Pt3Au in contact with a-HfO2
functional: r2SCAN meta-GGA
remark: a learned potential made the glass; this method failed a lab check: effective work function on HfO₂
effective work function: 5.06 eV